First-principles data

formula; symmetry; theory; magnetization M [μB/atom]
tetragonal Ba2AlGe2; No. 131; r2SCAN; 0.00